{"compound": "the reaction H2O2* → OOH* + H* on Mo(110)", "method": "rev-vdW-DF2", "remark": "this method missed its lab check; only an estimate, as no saddle converged; a reactant or product has no intact minimum", "energy of the transition state relative to the gas-phase reactant [eV]": -0.81}
{"compound": "magnesium oxide", "space_group": "Fm-3m", "system": "cleavage fracture on (210) planes, cut between atomic planes 0.94 Å apart, with Mg and O outermost on both sides, reconstructed in a cell of 4.20 × 9.38 Å", "method": "HSE06 on r²SCAN geometries", "remark": "not checked against measurements", "relaxed work of separation (both faces together, for the lowest structure found in r2SCAN) [J/m²]": 2.96}
{"compound": "Pd13Tl9", "space_group": "P-3m1", "system": "r2SCAN structure", "method": "LAK", "mean Fermi velocity [×10⁵ m/s]": 5.53}
{"compound": "methylated amorphous SiO2 as a model for SiOCH, with 2.8 Si–CH3 nm⁻² and 1.4 OH nm⁻²", "system": "reaction [C2H2O2]H* + RuO4 → [C2H2O2]ORuO2(OH)* at a full inhibitor layer of acetic acid (bound by AcOH + OH* → C2H3O2* + H2O; 0.7 per nm²), 1.45 nm² cell, gas at 10 Pa", "method": "transition-state theory on ωB97M-V//r²SCAN+rVV10", "remark": "not checked against measurements; its electronic state is in doubt; one patch of a glass that a learned potential made; the product can fall back, so it assumes a further step that takes 1 s; the slab may have a lower form; with estimated vibrations", "log10 of the net rate per site in s⁻¹, ignoring competing reactions (150 °C)": -9.9, "log10 of the net rate per site in s⁻¹, ignoring competing reactions (250 °C)": -8.0, "log10 of the net rate per site in s⁻¹, ignoring competing reactions (350 °C)": -6.7}
{"compound": "tetragonal rutile tin dioxide", "system": "Sn-site Ni (Ni_Sn), neutral, averaged over directions", "method": "HSE06 (partly with r²SCAN force constants) + T-matrix and Boltzmann transport", "remark": "the same calculation in r2SCAN missed its lab check", "threshold defect concentration (lowering the lattice thermal conductivity at 300 K by 10%) [cm⁻³]": 5.3e+19, "threshold defect concentration (lowering the lattice thermal conductivity at 300 K by 50%) [cm⁻³]": 8.6e+20}
{"compound": "O vacancy with 2 H added, near the interface between amorphous SiO2 and the amorphous InGaZnO4 beneath it (model 2)", "system": "3.2 Å into the amorphous InGaZnO4 from interface 1", "method": "HSE06 hybrid DFT", "remark": "one site in one model; the passivant doesn't stay bonded at the defect; the defect moves or rebonds away from this site; an unsure charge correction; its depth differs with its charge; not checked against measurements", "binding energy (positive if bound) relative to 2 separate atoms of interstitial H 5.0 Å into the amorphous InGaZnO4 (Fermi level at the CBM of amorphous InGaZnO4) [eV]": 0.51}
{"compound": "amorphous In-Ga-Zn oxide (In:Ga:Zn = 4:1:1)", "system": "Ga atom (neighbours O at 1.88, 1.88, 1.89, 1.98 and 2.07 Å; nearest metal In at 3.03 Å), defect-free, quenched sample 1", "method": "LAK ΔSCF on r²SCAN geometries", "remark": "not checked against measurements; a learned potential made the glass", "core-level Ga 2p binding-energy shift (relative to its element's mean in the defect-free film) [eV]": -0.21}
{"compound": "clean monoclinic HfO2(-111) surface", "system": "one impact of a neutral 15 eV Ar atom, incident along the normal, aimed at a point 0.1 Å from the highest Hf atom, on a line that passes 1.69 Å from O at the top and 0.10 Å from Hf 0.9 Å below the top, slab at 0 K, at the moment of the greatest force on the projectile", "method": "r²SCAN molecular dynamics", "remark": "one trajectory, not a mean", "force on the projectile [eV/Å]": 44.5, "distance from the projectile to the nearest Hf atom [Å]": 1.71, "depth of the projectile (below the host's highest atom, negative above it) [Å]": -0.75, "kinetic energy of the projectile [eV]": 0.34}
{"compound": "cadmium telluride", "system": "Cd-site Au (Au_Cd)", "experiment": "CdTe (F-43m): defect level above the valence band = 263 meV, or 0.263 eV (for Au, acceptor, substitutional on Cd site, photoluminescence), defect level above the valence band = 263 meV (for Au, acceptor, Cd site, photoluminescence)", "method": "HSE06 hybrid DFT", "remark": "spin-orbit coupling matters here, and is left out; less sure for a partly filled d or f shell", "transition level above valence band (0/-1) [eV]": 0.38, "transition level below conduction band (0/-1) [eV]": 1.19}
{"compound": "bare TiSi2(001) in the C54 phase", "system": "reaction SiMe2(NMe2)2 → C6H17N2Si* + H* (by C-H scission; SiMe2(NMe2)2 = bis(dimethylamino)dimethylsilane), 1.57 nm² cell", "method": "r²SCAN+rVV10", "remark": "the slab has a lower form", "Bader charge of the reacting Ti atom at the transition state [e]": 1.39, "Bader charge of the reacting C atom at the transition state [e]": 0.10, "Bader charge of the reacting H atom at the transition state [e]": -0.21}
{"compound": "vacancy-compensated Al-doped Hf0.5Zr0.5O2 in the antipolar Pbca structure, 6.25% Al on cation sites, 1.56% V_O on O sites", "system": "clamped to the polar phase's (111) plane at -2% biaxial strain, in its own lowest orientation, one quasi-random Hf15Zr15Al2O63 cell", "method": "r²SCAN+rVV10", "remark": "not checked against measurements", "shortest edge of the pseudocubic cell [Å]": 4.955, "middle edge of the pseudocubic cell [Å]": 5.022, "longest edge of the pseudocubic cell [Å]": 5.181}
{"compound": "B1 lanthanum monotelluride", "system": "r2SCAN structure", "method": "PBEsol + Boltzmann transport with a constant mean free path", "remark": "the same calculation in r2SCAN missed its lab check; without dispersion, so weakly bound layers or chains may lie too far apart", "ordinary weak-field Hall coefficient at 295 K (negative if electron-like) [×10⁻¹⁰ m³/C]": -3.28}
{"compound": "vacuum-separated Hf0.5Zr0.5O2 (100) slab containing 7 cation planes and constructed from the antipolar orthorhombic structure (space group Pbca)", "system": "indexed on a 10.0 × 5.2 × 5.1 Å cell, Hf and Zr in alternate planes, bare", "method": "HSE06 on r²SCAN+rVV10 geometries", "remark": "not checked against measurements; the k-mesh can miss a band edge", "electron affinity (from the bulk band edge, face with the higher vacuum level) [eV]": 3.05, "electron affinity (from the bulk band edge, face with the lower vacuum level) [eV]": 2.91}
{"compound": "O(2×2)/Ru(0001) surface with hcp-site O at 1/4 ML coverage", "system": "Cl atom (bonded to Ru of the surface) of reacted SOCl2 (split into OS (on Ru) and 2 × Cl (on Ru)), coverage 0.99 per nm²", "method": "RPBE ΔSCF on r²SCAN+rVV10 geometries", "remark": "other products may be lower", "core-level Cl 2p3/2 binding energy (from the Fermi level, calibrated to one measured line) [eV]": 197.11}
{"compound": "Σ3 asymmetric tilt GB in fcc Rh, (331) plane of one grain facing (5 5 11) of the other, tilt axis [1-10]", "method": "RPBE", "remark": "not checked against measurements", "work of separation [J/m²]": 3.65}
{"compound": "reaction Al(MeCp)(CH3)2* → Al(MeCp)(CH3)* + CH3* on Al/Sc-terminated Al3Sc(111)", "method": "rev-vdW-DF2", "remark": "this method puts whole depositions too far uphill", "reaction energy (each species adsorbed separately) [eV]": 0.00}
{"compound": "otherwise hydrogen-covered germanium (110) face", "system": "band of the Ge-H stretch of GeH bonded to three Ge (mixed with the Si-H stretch of SiH bonded to Ge; one mode per cell) at the reacting site after the step SiH3* → SiH* + H2(g) (at two bonded surface atoms (Ge-SiH3 and Ge-H)), 1.4 nm² cell", "method": "rev-vdW-DF2", "remark": "not checked against measurements; the product may have lower forms", "infrared intensity (per cell, field normal to the surface) [km/mol]": 9.6}
{"compound": "aluminum- and titanium-doped Pca2_1 Hf0.5Zr0.5O2 with the two dopants on 12.5% and 6.25% of the cation sites respectively and 3.12% of the O sites vacant for charge compensation", "system": "stress-free, one quasi-random Hf13Zr13Al4Ti2O62 cell, single domain, axis 1 the long one and 3 along the polarization as counted from fluorite", "method": "HSE06 hybrid DFT", "remark": "not checked against measurements; the polar phase is strongly distorted; a more distorted form of the stress-free polar phase is lower", "piezoelectric constant d33,f of a clamped film (along c) [pm/V]": -11.13}
{"compound": "amorphous InGaZnO4 of low density (4.75 g/cm³)", "system": "Zn atom (neighbours O at 1.87, 1.90 and 1.95 Å; nearest metal Ga at 3.21 Å), defect-free, quenched sample 4", "method": "LAK ΔSCF on r²SCAN geometries", "remark": "not checked against measurements; a learned potential made the glass", "core-level Zn 2p binding-energy shift (relative to its element's mean in the defect-free film) [eV]": 0.43}
{"compound": "gas-phase dissociative ionization e⁻ + RuCpH(CO)2 → RuCpH(CO)⁺ + CO + 2 e⁻", "method": "r²SCAN-D4//ωB97X-D3(BJ)", "remark": "not checked against measurements", "thermochemical threshold energy at 0 K [eV]": 10.00}
{"compound": "Si(111), with one H on each top Si atom", "system": "etch step (*Si)GeBr3 + H(g) → *Si• + GeHBr3(g) (H• breaking the last Ge-Si back bond, from the Ge side), 1.15 nm² cell", "method": "HSE06-D3(BJ)//r²SCAN+rVV10 with a CCSD(T) cluster correction", "remark": "not checked against measurements", "adsorption energy before reaction (negative if bound) [eV]": 0.00, "reaction energy (from the separated reactants to the separated products) [eV]": -0.30}
{"compound": "pristine CoSi2(111) terminated by a complete Si–Co–Si triple layer", "system": "surface Si atom (bonded to H, 3 Co and 3 Si; level with the adsorbate-free surface's top heavy atom) beside reacted GeH4 (split into GeH2 (on Co and Si) and 2 × H (on Si)), coverage 0.91 per nm²", "method": "r²SCAN+rVV10", "remark": "other products may be lower", "bond length Si-H [Å]": 1.50, "shortest bond length Si-Co [Å]": 2.28, "longest bond length Si-Co [Å]": 2.31, "shortest bond length Si-Si [Å]": 2.54, "longest bond length Si-Si [Å]": 2.59}
{"compound": "the reaction CHNH* → CH* + NH* on N-terminated ε-TaN(10-11)", "method": "r²SCAN+rVV10//rev-vdW-DF2", "remark": "not checked against measurements", "reaction energy (each species adsorbed separately) [eV]": -0.86}
{"compound": "thermal RhAl ALD (substrate: Al/Rh-terminated RhAl(110), dose order: [RhCl(PF3)2]2, AlCl3, H2)", "system": "doses: 10 Pa for 2 s then 100 Pa for 10 s then 100 Pa for 10 s, with 5 s purges", "method": "a mean-field microkinetic model on optB88-vdW//rev-vdW-DF2 (worse than guessing on published processes)", "remark": "this model missed its lab check; growth from the precursor alone may be false; self-limited growth, off the film's composition, with solid Rh2P favoured", "net Al growth per cycle (300 °C) [atoms/nm²]": 0.18, "net Rh growth per cycle (300 °C) [atoms/nm²]": 7.3, "net Al growth per cycle (400 °C) [atoms/nm²]": 0.00, "net Rh growth per cycle (400 °C) [atoms/nm²]": 7.2}
{"compound": "Cu at the Σ3(112)[1-10] symmetric tilt GB in fcc Ir", "system": "substituting for Ir, 5.52 solute atoms per nm²", "method": "PBEsol + Landauer transport", "remark": "the same calculation in r2SCAN missed its lab check on pure metals' clean boundaries; may not be converged", "specific resistance added to the clean boundary's [fΩ m²]": 0.239, "specific resistance [fΩ m²]": 0.802, "mean electron reflection probability [%]": 61.7, "Landauer conductance per area [×10¹⁵ S/m²]": 0.7698}
{"compound": "gaseous RuBr2(CO)2", "system": "name: dibromodicarbonylruthenium", "method": "ωB97M-V//ωB97X-D3(BJ)", "remark": "not checked against measurements; a ground state's spin is unsure", "adiabatic ionization energy [eV]": 9.07}
{"compound": "gold", "space_group": "Fm-3m", "system": "substitutional W (Au site) at the 1/2⟨110⟩ dislocation of 60° character, Burgers vector 1/2⟨110⟩, line along ⟨110⟩, glide plane (111), one defect per 8.7 Å of line", "method": "DFT (PBEsol)", "distance from W to its nearest atom (in the bulk) [Å]": 2.84, "Löwdin charge of W (in the bulk) [e]": -0.20}
{"compound": "gas-phase ion-pair formation e⁻ + SeH(tBu) → SeH⁻ + tBu⁺ + e⁻", "method": "B2GP-PLYP-D3(BJ)//ωB97X-D3(BJ)", "remark": "not checked against measurements", "thermochemical threshold energy at 0 K [eV]": 7.14}
{"compound": "gaseous MoO2ClBr", "system": "name: bromochlorodioxomolybdenum", "method": "r²SCAN-D4//ωB97X-D3(BJ)", "remark": "not checked against measurements", "vertical ionization energy [eV]": 11.18, "adiabatic ionization energy [eV]": 11.13, "vertical electron affinity [eV]": 1.76, "adiabatic electron affinity [eV]": 2.45, "anion vertical detachment energy [eV]": 2.81}
{"compound": "amorphous 2:2:1 indium-gallium-zinc oxide", "system": "O atom (bonded to 2 In and 1 Zn at 1.88 to 2.15 Å), defect-free, quenched sample 7", "method": "r2SCAN meta-GGA", "remark": "such values missed their lab check; a learned potential made the glass", "quadrupole coupling C_Q of ¹⁷O [MHz]": 3.76, "field-gradient asymmetry η": 0.20}
{"compound": "a free-standing (-201) film of 6 cation layers cut from β (C2/m) Ga2O3", "system": "indexed on a 12.2 × 3.0 × 5.8 Å cell, 2×1 cell, with 2 HF taken up on each face per 45 Å² cell", "method": "r²SCAN+rVV10", "remark": "not checked against measurements", "surface stress along the cell's 6.08 Å edge (positive if tensile) [N/m]": 3.74, "surface stress perpendicular to the cell's 6.08 Å edge (positive if tensile) [N/m]": 0.36, "magnitude of the shear surface stress along the cell's 6.08 Å edge [N/m]": 0.01}
{"compound": "4H-silicon carbide", "system": "Si-site Mg adjacent to a C vacancy defect (Mg_Si–Vac_C), 4H polytype, charge +1, spin 1/2, on the hexagonal site of Si and the quasi-cubic site of C, about C1 symmetry, nucleus: C with 4 Si at 1.88 to 1.89 Å, 2.91 Å from the atom with the most spin, the 2nd highest in isotropic coupling's size of 3 such", "method": "r²SCAN on HSE06 geometries", "remark": "in a test radical the isotropic part was over 25% off the all-electron value", "isotropic ¹³C hyperfine coupling a [MHz]": 14.2, "axial ¹³C hyperfine coupling b (A∥ = a + 2b) [MHz]": 5.21}